First-principles data

rVV10 run on AuTlBr4 [C2/m], biaxially strained by -2.25% in the (010) plane finished: volume = 32.0 Å³ per atom
HSE06 run on ZnCdGa4O8 [C2/m], +1.2% shear, axes [001] and [010] finished: calculated band gap = 2.72 eV
PET-OMat-S (machine-learned potential) run on InGa3P3Sb [P3m1] finished: lowest optical phonon at the zone centre (negative if imaginary) = 33.82 cm⁻¹
PBEsol run on La2PtPdP2 [P-6m2] finished: lowest optical phonon at the zone centre (negative if imaginary) = 44.41 cm⁻¹
LDA run on LaTiAu2Zn [I-4m2] finished: density of states within about 0.2 eV of the Fermi level = 0.968 states/eV per atom
PBEsol+DMFT run on TaRu2In [Fm-3m] finished: largest lasting moment of a d shell in the paramagnet = 0.029 μB, largest instantaneous moment of a d shell = 1.462 μB, mass enhancement of the quasiparticles = 1.154
LDA run on LaYCu2In6 [Amm2] finished: density of states within about 0.4 eV of the Fermi level = 0.309 states/eV per atom
HSE06 run on TiNi2Si2 [I4/mmm], at 10 GPa finished: calculated band gap = 0.00 eV